Calculated properties

We ran r²SCAN on C$_6$H$_{14}$CuN$_4$O$_{12}$ (space group P$\bar{1}$, #2) and found that its theoretical energy gap is 1.67 eV.